NbAu5 in Cmmm (+2% biaxial strain in the (001) plane, other dimensions held) was studied in MS0, where its density of states within about 0.2 eV of the Fermi energy equals 0.761 states/eV per atom, its strain energy Es equals 14.55 meV per atom and its direction-averaged in-plane stress σip (positive for tension) equals 6.620 GPa.
Within HSE06 hybrid DFT, trigonal MgLaNi2In2 in P-3m1 is found to have a density of states within about 0.2 eV of the Fermi energy of 0.590 states/eV per atom.
Within r2SCAN meta-GGA, hexagonal Ba2PtIrSb2 in P-6m2 is found to have a density of states within about 0.2 eV of the Fermi energy of 0.840 states/eV per atom, a Voigt–Reuss–Hill shear modulus of 25.18 GPa, a Hill-averaged Young's modulus of 67.23 GPa, a single-crystal elastic constant C11 of 132.6 GPa, a single-crystal elastic constant C12 of 89.06 GPa and a single-crystal elastic constant C13 of 32.81 GPa.
tetragonal Ti4NbMoNi2 in P4/mmm was studied in OFR2, where its density of states within about 0.2 eV of the Fermi energy equals 0.989 states/eV per atom.
Within DFT (PBEsol), CrB-type NbB ((001)-plane biaxial strain: +2.25%) is found to have a density of states within about 0.2 eV of the Fermi energy of 0.264 states/eV per atom, a Fermi-surface average of vF of 5.633 10⁵ m/s, a strain energy Es of 19.41 meV per atom and a direction-averaged in-plane stress σip (positive for tension) of 11.99 GPa.
Within vdW-DF, monoclinic Sr2CaTl2As4 in C2/m is found to have a density of states within about 0.2 eV of the Fermi energy of 0.102 states/eV per atom.
Ag2Ni in P-3m1 (on the lattice of Pt2Ni) was studied in r2SCAN+rVV10, where its density of states within about 0.2 eV of the Fermi energy equals 0.604 states/eV per atom and its Fermi-surface average of vF equals 4.942 10⁵ m/s.
tetragonal Hf2Si in I4/mcm (ε_[100] = -3%, uniaxial) was studied in r2SCAN meta-GGA, where its density of states within about 0.2 eV of the Fermi energy equals 0.370 states/eV per atom, its strain energy Es equals 13.00 meV per atom and its uniaxial stress σ (positive in tension) equals -7.426 GPa.
rhombohedral CaYB2S6 in R-3 was studied in OFR2 (remark: doubtful: the average over energy may be far from the value at the Fermi level itself, and can even change the other way), where its density of states within about 0.2 eV of the Fermi energy equals 0.712 states/eV per atom.
Mn2Pd3Ge in P-3m1 (at 6 GPa) was studied in rVV10, where its density of states within about 0.2 eV of the Fermi energy equals 0.528 states/eV per atom, its spin polarization near the Fermi level equals -27.70 % and its maximum atom-resolved spin moment equals 3.813 μ_B.
Within LDA (VWN), monoclinic Zr2TaTe6 in C2/m is found to have a density of states within about 0.2 eV of the Fermi energy of 0.488 states/eV per atom.
Within r2SCAN meta-GGA, monoclinic Y4SeS4 in C2/m is found to have a density of states within about 0.2 eV of the Fermi energy of 0.389 states/eV per atom.
Within WC, MnCo in Pm-3m (+1.5% uniaxial strain along [001]) is found to have a density of states within about 0.2 eV of the Fermi energy of 0.888 states/eV per atom, a Fermi-surface average of vF of 3.215 10⁵ m/s, a spin polarization near the Fermi level of 81.18 % and a maximum atom-resolved spin moment of 2.691 μ_B.
SrNi2Ga2 in I4/mmm was studied in HSE06 hybrid DFT (remark: doubtful: it relaxed to a cell whose proportions differ from the given one's by over 8%), where its density of states within about 0.2 eV of the Fermi energy equals 0.424 states/eV per atom.
Within HSE06 hybrid DFT, monoclinic ordered Sr0.5Ca0.5PdSn2Si in C2 is found to have a density of states within about 0.2 eV of the Fermi energy of 0.291 states/eV per atom.
Within DFT-LDA, orthorhombic VPdAu in Pmmm (ε_[001] = +2%, uniaxial) is found to have a density of states within about 0.2 eV of the Fermi energy of 0.813 states/eV per atom.